Calculated properties

La3Au4Si4 in Immm, no. 71
functional: DFT-r2SCAN
second-order elastic constant C11: 188 GPa
second-order elastic constant C12: 52.9 GPa
second-order elastic constant C13: 84.1 GPa
second-order elastic constant C22: 155 GPa
second-order elastic constant C23: 71.9 GPa
second-order elastic constant C33: 191 GPa

NiPdO3 in Imm2, no. 44
functional: r²SCAN+U
second-order elastic constant C44: 23.7 GPa
second-order elastic constant C55: 68.3 GPa
second-order elastic constant C66: 68.3 GPa

ordered spinel Li2NiGe3O8
functional: r²SCAN+U
second-order elastic constant C11: 226 GPa
second-order elastic constant C12: 109 GPa
second-order elastic constant C44: 113 GPa

Ca2FeRhSn4 in Amm2, no. 38
functional: DFT-r2SCAN
second-order elastic constant C44: 30.6 GPa
second-order elastic constant C55: 31.1 GPa
second-order elastic constant C66: 60.1 GPa

Ag2CrO5 in C2/c, no. 15
functional: DFT-r2SCAN
second-order elastic constant C46: -8.9 GPa

SmBr3 in Cmcm
functional: r²SCAN+rVV10
second-order elastic constant C44: 7.4 GPa
second-order elastic constant C55: 26.3 GPa
second-order elastic constant C66: 11.8 GPa

C6H6S6 in P2_1/c, no. 14
functional: r²SCAN+rVV10
second-order elastic constant C46: 1.0 GPa

Ti3VC2Sb2 in P3m1, no. 156
functional: DFT-r2SCAN
second-order elastic constant C11: 244 GPa
second-order elastic constant C12: 133 GPa
second-order elastic constant C13: 87.6 GPa
second-order elastic constant C33: 268 GPa
second-order elastic constant C44: 101 GPa
second-order elastic constant C14: 1.7 GPa

Eu(BH4)2 in Pbcn
functional: DFT-r2SCAN
second-order elastic constant C44: 12.9 GPa
second-order elastic constant C55: 7.0 GPa
second-order elastic constant C66: 10.8 GPa

HfFe4Cu in F-43m, no. 216
functional: DFT-r2SCAN
second-order elastic constant C11: 231 GPa
second-order elastic constant C12: 114 GPa
second-order elastic constant C44: 98.1 GPa

MgZn2Ga in Cmcm, no. 63
functional: DFT-r2SCAN
second-order elastic constant C44: 55.7 GPa
second-order elastic constant C55: 42.1 GPa
second-order elastic constant C66: 22.3 GPa

PrAuSn in P6_3/mmc, no. 194
functional: DFT-r2SCAN
second-order elastic constant C11: 157 GPa
second-order elastic constant C12: 80.7 GPa
second-order elastic constant C13: 49.4 GPa
second-order elastic constant C33: 83.9 GPa
second-order elastic constant C44: 35.3 GPa